Calculated properties

Fe3Al2Ge (P-3m1, trigonal), double counting: fixed, bands: r2scan, kelvin: 600, wavelength: 5000
functional: r2SCAN+DMFT at 600 K with a fixed double counting, paramagnetic, from the conductivity under 0.5 eV
plasma energy from the DMFT conductivity integrated up to 0.5 eV: 4.34 eV

LiFe2 (Fd-3m, cubic), double counting: fixed, bands: r2scan, kelvin: 600, wavelength: 5000
functional: r2SCAN+DMFT at 600 K with a fixed double counting, paramagnetic, from the conductivity under 0.5 eV
plasma energy from the DMFT conductivity integrated up to 0.5 eV: 5.05 eV

LiTi2O4 spinel
functional: r2SCAN+DMFT at 600 K with no U on the anions, paramagnetic, from the conductivity under 0.5 eV
plasma energy from the DMFT conductivity integrated up to 0.5 eV: 2.20 eV

B2 CoAl (Pm-3m), double counting: fixed, bands: r2scan, kelvin: 600, wavelength: 5000
functional: r2SCAN+DMFT at 600 K with a fixed double counting, paramagnetic, from the conductivity under 0.5 eV
plasma energy from the DMFT conductivity integrated up to 0.5 eV: 4.04 eV

LiTi4N4 (I4/m)
functional: r2SCAN+DMFT at 600 K with no U on the anions, paramagnetic, from the conductivity under 0.5 eV
plasma energy from the DMFT conductivity integrated up to 0.5 eV: 4.58 eV

Fe3Ni13 (P4/mmm, tetragonal), double counting: fixed, bands: r2scan, kelvin: 600, wavelength: 5000
functional: r2SCAN+DMFT at 600 K with a fixed double counting, paramagnetic, from the conductivity under 0.5 eV
plasma energy from the DMFT conductivity integrated up to 0.5 eV: 5.46 eV

Mn7Fe (Fm-3m, cubic)
functional: r2SCAN+DMFT at 600 K with a fixed double counting, paramagnetic, from the conductivity under 0.5 eV
plasma energy from the DMFT conductivity integrated up to 0.5 eV: 4.51 eV

Tb3Mn2Co7 (R-3m)
functional: r2SCAN+DMFT at 600 K with a fixed double counting, paramagnetic, from the conductivity under 0.5 eV
plasma energy from the DMFT conductivity integrated up to 0.5 eV: 4.26 eV

Mn4Fe2Ga3 (P-3m1, trigonal), j: 0.3, double counting: fixed, bands: r2scan, kelvin: 600, wavelength: 5000
functional: r2SCAN+DMFT at 600 K with J = 0.3 eV and a fixed double counting, paramagnetic, from the conductivity under 0.5 eV
plasma energy from the DMFT conductivity integrated up to 0.5 eV: 4.30 eV

Fe5Ge2B (I4/mcm), double counting: fixed, kelvin: 600, wavelength: 633
functional: r2SCAN+DMFT at 600 K with a fixed double counting, paramagnetic, from the conductivity under 0.5 eV
plasma energy from the DMFT conductivity integrated up to 0.5 eV: 4.12 eV

Ni2N (P4/mmm, tetragonal)
functional: r2SCAN+DMFT at 600 K with no U on the anions, paramagnetic, from the conductivity under 0.5 eV
plasma energy from the DMFT conductivity integrated up to 0.5 eV: 4.63 eV

W2Fe3Si (P63/mmc, hexagonal)
functional: r2SCAN+DMFT at 600 K with a fixed double counting, paramagnetic, from the conductivity under 0.5 eV
plasma energy from the DMFT conductivity integrated up to 0.5 eV: 4.79 eV

Fe8Ir (I4/mmm, tetragonal), u: 0.0, j: 0.0, double counting: fixed, kelvin: 600, wavelength: 248
functional: r2SCAN+DMFT at 600 K with U = 0 eV, J = 0 eV and a fixed double counting, paramagnetic, from the conductivity under 0.5 eV
plasma energy from the DMFT conductivity integrated up to 0.5 eV: 7.03 eV

TlNi2SbO6 (R3, rhombohedral)
functional: r2SCAN+DMFT at 600 K with no U on the anions, paramagnetic, from the conductivity under 0.5 eV
remark: as a metal, which may be false
plasma energy from the DMFT conductivity integrated up to 0.5 eV: 0.72 eV

Fe3Si (I-42m)
functional: r2SCAN+DMFT at 600 K with a fixed double counting, paramagnetic, from the conductivity under 0.5 eV
plasma energy from the DMFT conductivity integrated up to 0.5 eV: 4.11 eV

fcc Co, double counting: fixed, bands: r2scan, kelvin: 600, wavelength: 5000
functional: r2SCAN+DMFT at 600 K with a fixed double counting, paramagnetic, from the conductivity under 0.5 eV
plasma energy from the DMFT conductivity integrated up to 0.5 eV: 6.96 eV